DFT results

Formula; System; Method; Remark; Result
underdense amorphous InGaZnO4 of density 4.75 g/cm³; "Zn atom (bonded to 4 O; 2.91 Å from the defect) at interstitial H (charge -1; as a hydroxyl; nearest metals Zn at 2.4 Å, In at 2.7 Å, In at 2.8 Å, Zn at 2.9 Å and In at 2.9 Å)"; LAK on r²SCAN geometries; "such values missed their lab check; a learned potential made the glass; metals trap two of the electrons, and in HSE06 such forms are almost never as stable as charge +1; includes a lasting rearrangement of the glass; the sign means little, as η is near 1"; C_Q(⁶⁷Zn) 32.0 MHz
amorphous In-Ga-Zn oxide (In:Ga:Zn = 2:1:1); "Zn atom (bonded to 5 O; to 4 O without the defect; 2.67 Å from the defect) at interstitial H (charge -1; as H on metal; nearest metals Zn at 1.7 Å, In at 1.9 Å, In at 2.6 Å, Zn at 2.7 Å and In at 3.0 Å)"; r2SCAN; "such values missed their lab check; a learned potential made the glass; usually not the lowest form at this charge"; "C_Q(⁶⁷Zn) -22.7 MHz; electric field gradient asymmetry parameter 0.25"
amorphous GaZnO_x (Ga/Zn = 2/1); Zn atom (bonded to 5 O at 1.91 to 2.49 Å), pristine, quenched model 2; r²SCAN with semicore states; "such values missed their lab check; a learned potential made the glass"; C_Q(⁶⁷Zn) -29.0 MHz
amorphous In-Ga-Zn oxide (In:Ga:Zn = 3:1:2); Zn atom (bonded to 4 O at 1.94 to 2.12 Å), defect-free, quenched sample 4; LAK on r²SCAN geometries; "such values missed their lab check; a learned potential made the glass"; C_Q(⁶⁷Zn) 18.4 MHz